Simulation summary

Within the RPA on formation and cohesion (on r2SCAN's orbitals), ZrFe₆Ga₆ [Immm, orthorhombic] is found to have a cohesive energy by the RPA of 3.98 eV per atom.

Mg₂PN₃ [Cmc2₁, orthorhombic] was studied in the RPA on formation and cohesion (on r2SCAN's orbitals), where its cohesive energy by the RPA equals 4.45 eV per atom and its formation energy by the RPA equals -1.06 eV per atom.

Within the RPA on formation and cohesion (on r2SCAN's orbitals), LiSr₄B₃N₆ [Im3̄m, cubic] is found to have a cohesive energy by the RPA of 5.01 eV per atom and a formation energy by the RPA of -1.22 eV per atom.

Within the RPA on formation and cohesion (on r2SCAN's orbitals), Mg₇SiN₆ [Ibam, orthorhombic] is found to have a cohesive energy by the RPA of 4.00 eV per atom and a formation energy by the RPA of -0.95 eV per atom.

Within the RPA on formation and cohesion (on r2SCAN's orbitals), BaAl2O(BO3)2 [R32] is found to have a cohesive energy by the RPA of 6.16 eV per atom and a formation energy by the RPA of -3.11 eV per atom.

TiFe₅ [P3̄m1, trigonal] was studied in the RPA on formation and cohesion (on r2SCAN's orbitals), where its cohesive energy by the RPA equals 4.33 eV per atom.

Within the RPA on formation and cohesion (on r2SCAN's orbitals), Y₂Co₃Al₉ [Cmcm, orthorhombic] is found to have a cohesive energy by the RPA of 4.17 eV per atom.

Mg₂Cu₃Zn [P6₃/mmc, hexagonal] was studied in the RPA on formation and cohesion (on r2SCAN's orbitals), where its cohesive energy by the RPA equals 2.43 eV per atom and its formation energy by the RPA equals -0.16 eV per atom.

LiSnF₅ [C2/c, monoclinic] was studied in the RPA on formation and cohesion (on r2SCAN's orbitals), where its cohesive energy by the RPA equals 3.94 eV per atom.

Within the RPA on formation and cohesion (on r2SCAN's orbitals), Li₃Sc(BO₃)₂ [P2₁/c, monoclinic] is found to have a cohesive energy by the RPA of 5.68 eV per atom and a formation energy by the RPA of -2.835 eV per atom.

Within the RPA on formation and cohesion (on r2SCAN's orbitals), CuMg₂InSe₄ [Cm, monoclinic] is found to have a cohesive energy by the RPA of 3.25 eV per atom and a formation energy by the RPA of -1.007 eV per atom.

LiPdBe4 [F-43m] was studied in the RPA on formation and cohesion (on r2SCAN's orbitals), where its cohesive energy by the RPA equals 3.25 eV per atom and its formation energy by the RPA equals -0.291 eV per atom.

YRh₄Ge₆ [I4̄2m, tetragonal] was studied in the RPA on formation and cohesion (on r2SCAN's orbitals), where its cohesive energy by the RPA equals 5.12 eV per atom and its formation energy by the RPA equals -0.566 eV per atom.

Within the RPA on formation and cohesion (on r2SCAN's orbitals), YCdTl [P63mc] is found to have a cohesive energy by the RPA of 2.89 eV per atom and a formation energy by the RPA of -0.386 eV per atom.

Within the RPA on formation and cohesion (on r2SCAN's orbitals), NaSbP₂S₆ [P2₁, monoclinic] is found to have a cohesive energy by the RPA of 3.19 eV per atom and a formation energy by the RPA of -0.51 eV per atom.

Ti3AlN [Pm-3m] was studied in the RPA on formation and cohesion (on r2SCAN's orbitals), where its cohesive energy by the RPA equals 5.29 eV per atom.